Crystal & Space group & Theory & Result \\
\hline
Ba₁₅SrSn₈O₃₂ & Cm, #8 & r²SCANh & theoretical SOC-corrected band gap 4.38 eV; density ρ 6.60 g/cm³; E_hull (compound itself excluded from the hull) 3 meV/atom \\
BaMg₇Zn₅₆O₆₄ & Cm, #8 & HSE06 & theoretical SOC-corrected band gap 2.80 eV \\
Ga₂₄GeSi₅O₄₈ & P2/m, #10 & r²SCANh & theoretical SOC-corrected band gap 4.35 eV; density ρ 5.42 g/cm³; E_hull (compound itself excluded from the hull) 55 meV/atom \\
TlAl₇Si₁₆O₄₀(O₂)₄ & P1, #1 & HSE06 & theoretical SOC-corrected band gap 5.07 eV \\
In₇AlSb₈ & F4̄3m, #216 & HSE06 & theoretical SOC-corrected band gap 0.34 eV \\
LuBi₂₃Ge₂O₄₀ & P1, #1 & r²SCANh & theoretical SOC-corrected band gap 3.35 eV; density ρ 9.13 g/cm³; E_hull (compound itself excluded from the hull) 12 meV/atom \\
Ba₆Mo₃O₁₂(SO₆) & R3, #146 & HSE06 & theoretical SOC-corrected band gap 4.13 eV; density ρ 5.81 g/cm³; E_hull (compound itself excluded from the hull) 142 meV/atom \\
Y4In3Al(AsO4)8 & I-42m & B3LYP & theoretical SOC-corrected band gap 4.61 eV; density ρ 4.98 g/cm³; E_hull (compound itself excluded from the hull) 92 meV/atom \\
Be₁₆Ge₈Si₇CP₃₂ & I4̄, #82 & r²SCANh & theoretical SOC-corrected band gap 1.56 eV; density ρ 2.99 g/cm³; E_hull (compound itself excluded from the hull) 37 meV/atom \\
Ba₄CaZr₅O₁₅ & P4/mmm, #123 & HSE06 & theoretical SOC-corrected band gap 4.63 eV \\
Mg₇SnSb₈F₄₀ & P1, #1 & HSE06 & theoretical SOC-corrected band gap 5.10 eV \\
Mg₆CdZnO₈ & P4/mmm, #123 & HSE06 & theoretical SOC-corrected band gap 2.95 eV \\